First-principles data

According to r²SCAN, ScPdAuGa (F-43m) has a reflectance (λ = 450 nm) of 32 %, a reflectance (λ = 550 nm) of 49 %, a reflectance (λ = 633 nm) of 67 % and a reflectance (λ = 650 nm) of 68 %. At the r²SCAN+rVV10 level, SO2 (Aea2, orthorhombic) shows a stiffness coefficient c11 of 21.7 GPa, a stiffness coefficient c12 of 9.2 GPa, a stiffness coefficient c13 of 6.9 GPa, a stiffness coefficient c22 of 22.2 GPa, a stiffness coefficient c23 of 6.2 GPa and a stiffness coefficient c33 of 18.3 GPa. According to r²SCAN, SmCoGe (samarium cobalt germanide) (Pnma, orthorhombic) has a resistivity–mean free path product along the worst axis of 47.7 ×10⁻¹⁶ Ω m². According to HSE06, InSbSe2 (R-3m, rhombohedral) has a computed energy gap of 0.00 eV.